First-principles data

Task: estimate the PBEsol result for niobium diphosphide (C2/m, no. 12) (+1% (001) biaxial strain).
Answer: energy relative to the unstrained cell 3.073 meV/atom and mean in-plane stress, positive in tension 3.132 GPa

Q: What does PET-OMat-S (machine-learned potential) give for uranium digermanide (Cmmm, no. 65) ((100) biaxial strain, ε_∥ = +4.5%, ε_⊥ = 0)?
A: The energy relative to the unstrained cell is 44.17 meV/atom and the mean in-plane stress, positive in tension is 7.072 GPa.

Q: What does PET-OMAD-S (machine-learned potential) give for ordered Nb3In0.5Ga0.5 (Pm-3, no. 200) (+2.4% [111] uniaxial strain, lateral dimensions fixed)?
A: The energy relative to the unstrained cell is 5.580 meV/atom and the uniaxial stress, positive in tension is 4.091 GPa.

Task: estimate the LDA result for cubic copper nitride ([001]–[110] shear strain: +5.4%).
Answer: energy relative to the unstrained cell 2.259 meV/atom and shear stress 1.022 GPa

Task: estimate the MS-PBEl result for Au4Mg3Nb (P4/mmm, no. 123) (+1% (001) biaxial strain).
Answer: energy relative to the unstrained cell 1.042 meV/atom and mean in-plane stress, positive in tension 0.928 GPa

Q: What does PET-OMat-S (machine-learned potential) give for Pt3Sc4Zn (P4/mmm, no. 123) (+1.6% (001) biaxial strain)?
A: The energy relative to the unstrained cell is 5.010 meV/atom and the mean in-plane stress, positive in tension is 2.812 GPa.

Q: What does PBEsol give for ordered In0.625Ga0.375As0.625Sb0.375 (R3m, no. 160) (-2.4% (0001) biaxial strain)?
A: The energy relative to the unstrained cell is 11.16 meV/atom and the mean in-plane stress, positive in tension is -2.617 GPa.

Q: What does LDA give for BaKP (F-43m, no. 216) (+1.2% (110) biaxial strain)?
A: The energy relative to the unstrained cell is 1.422 meV/atom and the mean in-plane stress, positive in tension is 0.550 GPa.